DFT results

| Crystal | System | Theory | Remark | Result |
|---|---|---|---|---|
| amorphous SiO2 with 4.1 OH groups/nm² | C atom (in a molecule with no bond to the surface; bonded to 2 H, C and Ru; one of 2 alike) of intact adsorbed (2,4-dimethylpentadienyl)(ethylcyclopentadienyl)ruthenium, at a coverage of 0.69/nm² | r²SCAN+rVV10 | one small patch, and a learned potential made the glass; the surface is metastable, as it has a lower form | smallest bonded C–H distance 1.08 Å; maximum C–H bond length 1.09 Å; d_C-C 1.43 Å; d_C-Ru 2.18 Å; height relative to the topmost heavy atom of the surface before adsorption 2.2 Å |
| clean Mo(110) | C atom (in C4H10AlO; bonded to 3 H and C; 3.7 Å above the adsorbate-free surface's top heavy atom) of reacted AlMe2(OiPr) (split into C4H10AlO (on Mo) and CH3 (on Mo)), at a coverage of 0.89/nm² | r²SCAN+rVV10 | other products may be lower | smallest bonded C–H distance 1.09 Å; maximum C–H bond length 1.10 Å; d_C-C 1.51 Å |